We ran r2SCAN+rVV10 on the band of the scissor of CH2 bonded to C and N (mixed with the antisymmetric deformation of CH3 bonded to C; 5 modes per cell) at the reacting site after the step O-H* + Hf(NEt2)4 → O-Hf(NEt2)3* + HNEt2 on low-cristobalite SiO₂(101) (single-silanol coverage: 4.9 nm⁻²) (1.6 nm² cell) (remark: the product may have lower forms) and found that its relative contribution of the named vibration to the band is 66 %.